At the r2SCAN level, Pb3 S4 Sr1 in R3̄m shows a G-modulus of 32 GPa and a Young's modulus (Y) of 81 GPa. According to r2SCAN, the Ge1 O7 V2(100) surface in Pa3̄ has an ionization potential (IP) of 8.83 eV. According to HSE06, O6 Sn1 Ti2 in P3̄1m has a volume per atom of 10.7 Å3/atom. According to r2SCAN+U, Bi1 Fe1 O4 in I4₁md has a net magnetic moment μ of 0.00 Bohr magnetons per atom. At the r2SCAN level, Ge1 Ni1 Tb1 in Pnma shows a r2SCAN plasma frequency of 3.52 eV, a τ_Drude(300 K) of 8.3 fs, a temperature coefficient of the phonon-limited resistivity at 300 K of 0.352 % per K, a ratio of the largest to the smallest principal resistivity of 1.86 and a ρ_el-ph (T = 300 K, lowest-resistivity direction) of 33.90 μΩ cm. At the r2SCAN level, InSiO3 in P-31m shows a density of 4.75 g/cm^3, an E_hull (compound itself excluded from the hull) of 74 meV/atom and an E_coh per atom of 5.49 eV/atom. At the r2SCAN level, Ruddlesden-Popper Sr₃Hf₂O₇ in Cmc2₁ shows a volume per atom of 14.6 Å3/atom. At the Meep, on r2SCAN level, B1 In1 Nd1 Pd4 Rh2 in P4mm shows a WGP extinction ratio at 365 nm of 26.6 dB and a transmittance of the wire-grid polariser at a wavelength of 365 nm of 66 %. According to r2SCANh, of the electrons alone, at long wavelengths, ordered ZnTe₀.₂Se₀.₈ in I4̄ has a n_max − n_min of 0.002 and a refractive index of 2.523. According to vdW-DF3-opt2, Nb2Se in P4/nmm has an E_f of -0.54 eV/atom. According to Ziman's formula (on r2SCAN's electron-phonon coupling, with PBEsol's spin-orbit correction), Ir1 Ni1 P1 in F4̄3m has a (1/ρ)(dρ/dT) of the phonon-limited resistivity at 300 K in r2SCAN with any SOC correction of 0.378 % per K. At the r2SCAN+rVV10 level, Ag2HgGeTe3S in Cm shows a wavenumber of the lowest optical phonon at the Γ point of 19 cm-1, a maximum zone-center phonon frequency with LO-TO splitting of 375 cm-1 and a largest principal static dielectric constant of 19.7.